First-principles data

ZnCuAl4O8 in F-43m, No. 216 by PBEsol+DMFT -> maximum PM-phase persistent d-shell moment 0.947 μB, max. instantaneous d moment 0.975 μB
InGa3N2As2 in R3m, (11-20) surface, 3.6 Å film by r2SCAN meta-GGA -> surface energy per unit area 0.05 J m-2
Sc10Ga3Sb3 in P-62m, neutral Sb vacancy, 32-atom cell by HSE06 hybrid DFT -> N(E) within ~0.4 eV of E_F 0.522 states/eV per atom
YFeCrSi2 in I-4m2, No. 119, (100)-oriented surface, 5.8 Å film by WC (remark: doubtful: it includes the strain energy of another functional's geometry) -> surface energy per unit area 2.32 J m-2
tellurium dioxide in Fdd2, No. 43, (100)-oriented surface, 9.7 Å film by r²SCAN+rVV10 -> VBM depth below vacuum 6.53 eV
Ca2MgO3 in P-3m1, No. 164, (11-20)-oriented surface, 8.1 Å film by r²SCAN+D3(BJ) -> VBM depth below vacuum 3.94 eV
ZrTi4Fe5 in P4/mmm, No. 123, (110)-oriented surface, 6.3 Å film by r2SCAN meta-GGA (remark: doubtful) -> E_vac − E_F 4.42 eV
silver tantalate in P4/mbm, No. 127 by r²SCAN+rVV10 (remark: doubtful: it includes the strain energy of another functional's geometry) -> E_f -2.29 eV per atom
silver arsenate in P-43n, No. 218, Sc_As defect, 1 in 4 by MACE-MPA-0 (machine-learned potential) -> ΔE_sub -2.89 eV
Hf4N5 in I4/m, B substituting for N (4-fold site), 1 in 20 by r²SCAN+SOC (remark: doubtful: it includes the strain energy of another functional's geometry) -> ΔE_sub 4.29 eV
PtNiCu6 in C2/m, No. 12, Ni_Pt^0 defect, 32-atom cell, from the pure elements by r2SCAN meta-GGA -> formation enthalpy 0.74 eV
UNi2P2 in I4/mmm, No. 139, V_P^0 defect, 25-atom cell by GGA-PBEsol -> N(E) within ~0.4 eV of E_F 1.345 states/eV per atom, spin polarisation near the Fermi level 46.49 %, net spin magnetic moment per cell 7.49 μB, largest atomic spin magnetic moment 1.389 μB